| crystal | case | method | remark | ¹⁷O isotropic hyperfine coupling constant [MHz] | smallest-magnitude principal value of the ¹⁷O hyperfine tensor [MHz] | ¹⁷O hyperfine tensor eigenvalue of second-largest magnitude [MHz] | principal ¹⁷O hyperfine coupling constant of largest magnitude [MHz] |
|---|---|---|---|---|---|---|---|
| a-InGaZnO4 cooled at a rate of 270 × 10¹² K/s | O atom (neighbours Ga at 1.81 Å (which has 3 O), Zn at 1.98 Å (4 O), In at 2.12 Å (5 O); 2.85 Å from the defect) at an O vacancy (charge +1; the missing O was bonded to 1 In, 1 Ga and 2 Zn; nearest metals Ga at 1.9 Å, In at 2.2 Å, Zn at 2.4 Å, Zn at 2.6 Å and Ga at 3.4 Å) | HSE06 on r²SCAN geometries | not checked against measurements; a learned potential made the glass; this form is never the stable one in HSE06 | -43.7 | -33.2 | -34.0 | -63.8 |